Computed values

Within r2SCAN on r2SCAN+rVV10 geometries, a surface In atom (bonded to 3 P, and to N of the adsorbate; 0.3 Å below the adsorbate-free surface's top heavy atom) beside intact adsorbed SiMe2(NMe2)2 on bare InP(110) (coverage 0.68 per nm²) is found to have a ground-state QTAIM charge of In of 1.00 e and a Bader atomic charge q(In) in the core-hole final state, hole charge counted of 1.16 e.
Within r2SCAN meta-GGA, In migration by the vacancy mechanism in RuAl (space group Pm-3m) (on Al's site, paired with a vacancy of Al) (remark: a structure wasn't relaxed in its final electronic state) is found to have a Bader atomic charge of indium in the transition-state configuration of 0.51 e, a transition-state indium magnetic moment of 0 Bohr magnetons, a V_rel (saddle point) of 8.4 Å^3, a shortest In-Ru interatomic distance at the saddle point of 2.64 Å and a shortest In-Al interatomic distance at the saddle point of 2.97 Å.
Within r2SCAN meta-GGA, In migration by the interstitial mechanism in TiC (space group Fm-3m) is found to have a Bader charge of In in the lowest-energy configuration of 0.11 e, a μ(In) in the lowest-energy state of 0 Bohr magnetons, a ground-state relaxation volume of 24.9 Å^3, a minimum In-C distance in the ground state of 2.20 Å and a minimum In-Ti distance in the ground state of 2.42 Å.
The V_{As}-S_{As} complex in CuAu-I ordered InGaAs2 (alternating In and Ga (001) planes (real alloy largely random), charge state 0) was studied in r2SCAN meta-GGA, where its net atomic charge from Bader analysis for one In atom 3.8 Å from the center of the defect equals 0.81 e, its net atomic charge from Bader analysis for one As atom 4.5 Å from the center of the defect equals -0.69 e, its net atomic charge from Bader analysis for one Ga atom 4.5 Å from the center of the defect equals 0.78 e, its net atomic charge from Bader analysis for one In atom 4.6 Å from the center of the defect equals 0.69 e, its net atomic charge from Bader analysis for one As atom 4.7 Å from the center of the defect equals -0.69 e and its net atomic charge from Bader analysis for one In atom 4.7 Å from the center of the defect equals 0.71 e.